B1-phase GaN with Mg occupying 6.25% and W occupying 2.08% of cation sites (unstressed, disorder represented by a single Ga44Mg3WN48 quasirandom cell) was studied in r2SCAN (remark: not checked against measurements), where its lattice constant a equals 4.232 Å.
Within PBEsol ΔSCF on HSE06 geometries, a Ga atom (bonded to 4 N at 1.93 to 1.95 Å; 3.0 Å from the defect's centre; 3.3 Å into the Al0.25Ga0.75N from the interface at the metal face (0001) of Al0.25Ga0.75N) at interstitial H (charge +1; 1.4 Å into the Al0.25Ga0.75N from the interface at the metal face (0001) of Al0.25Ga0.75N) in a stack of Si3N4 on the polar faces of Al0.25Ga0.75N (remark: atoms' shifts narrowly missed their lab check; one small model of the interface) is found to have a core-level Ga 2p binding-energy shift (relative to the mean line inside the Al0.25Ga0.75N without the defect) of 0.23 eV, an initial-state part of the Ga 2p shift (relative to the mean line inside the Al0.25Ga0.75N without the defect) of 0.22 eV and a final-state (screening) part of the Ga 2p shift (relative to the mean line inside the Al0.25Ga0.75N without the defect) of 0.01 eV.
the aqueous-phase oxidation of In(OH)2(H2O)-AsH2 (a model cluster for InAs) with Cl2 at the In-As bond (3 additional explicit water molecules, 1 M etchant, stepwise oxidation) was studied in r2SCAN-D4/SMD//B3LYP-D4 (remark: this method missed its lab check; another path, with a much lower barrier, may be taken instead; rough, as its top isn't a saddle; the metal has fewer neighbors than in many solids, so may react far more easily than its film; the metal may hold too few waters; ωB97M-V's barriers on metals are below measured ones), where its Gibbs energy barrier at 25 °C (largest rise from the reactants or any minimum reached first) equals 1.9 kJ/mol and its log10 of the Eyring rate per bond in s⁻¹ (25 °C, 1 mol/L of etchant) equals 12.5.
A Zn atom (bonded to 3 O and 1 H; to 5 O without the defect; 1.82 Å from the defect) at an O vacancy with one H 2.2 Å away (charge -1; as H on metal; the missing O was bonded to 1 In, 1 Ga and 2 Zn; the metals nearest to the vacant site are Zn at 1.4 Å, Ga at 1.5 Å, Zn at 2.0 Å, In at 2.4 Å and Zn at 3.4 Å) in amorphous In-Ga-Zn-O (In:Ga:Zn = 4:2:3) was studied in r2SCAN (remark: such values missed their lab check; a learned potential made the glass; it may ionize in a larger cell; metals trap two of the electrons, and in HSE06 such forms are almost never as stable as charge +1; the sign means little, as η is near 1), where its quadrupole coupling C_Q of ⁶⁷Zn equals 14.7 MHz and its field-gradient asymmetry η equals 0.90.